Formula	Space group	Case	Method	Remark	Result
orthorhombic Ba3Cu2O5(010)	Immm, orthorhombic	d_slab = 8.1 Å	WC	doubtful: it includes the strain energy of another functional's geometry	surface energy 0.85 J/m2
tetragonal BaMg8Al4	I4/mmm, tetragonal	-	DFT-PBEsol	-	density of states within about 0.4 eV of the Fermi level 0.402 states/eV per atom
α-ThSi2-type calcium disilicide	-	cadmium replacing calcium, 1 out of 18	optB86b-vdW	-	density of states within about 0.4 eV of the Fermi level 0.306 states/eV per atom
hexagonal Cr4AuGaC2(11-20)	P-6m2, hexagonal	d_slab = 7.1 Å	DFT-PBEsol	-	surface energy 2.59 J/m2
monoclinic La4Sb3O4	C2, monoclinic	neutral vacancy on the oxygen sublattice (site 2 of 3), 33-atom host supercell	HISS	-	density of states within about 0.4 eV of the Fermi level 0.176 states/eV per atom
tetragonal W3RuIr2	P4/mmm, tetragonal	-	PET-OMat-S (machine-learned potential)	-	lowest optical phonon at the zone centre (negative if imaginary) 82.23 cm⁻¹
cubic MgLa3O	Pm-3m, cubic	-	DFT-r2SCAN	-	lattice constant a 5.124 Å
orthorhombic CaNiGa2(001)	Cmcm, orthorhombic	d_slab = 10.3 Å	DFT-PBEsol	-	density of states within about 0.2 eV of the Fermi level 0.534 states/eV per atom
1T-palladium ditelluride	-	tungsten replacing palladium, 1 out of 9	DFT-PBEsol	doubtful: a missing or small moment may come from starting with too little spin, or none	substitution energy 2.53 eV
CdHg4SSe4	Imm2	-	Stillinger-Weber (force field)	-	shear modulus (Hill average) 22.01 GPa; Young's modulus (Hill average) 58.25 GPa; Poisson's ratio (Hill average) 0.323; longitudinal speed of sound in a polycrystal 3.320 km/s; transverse speed of sound in a polycrystal 1.696 km/s; elastic Debye temperature 187.7 K
triclinic Cr3W3B8	P-1, triclinic	-	rev-vdW-DF2	-	density of states within about 0.4 eV of the Fermi level 0.545 states/eV per atom; spin polarisation near the Fermi level 1.59 %; largest spin moment on one atom 0.356 μB
rhombohedral YAlCO	R-3m, rhombohedral	nitrogen replacing carbon, 1 out of 8	DFT-HSE06	-	theoretical widest gap near the Fermi level 1.057 eV; theoretical gap between filled and empty levels 0.000 eV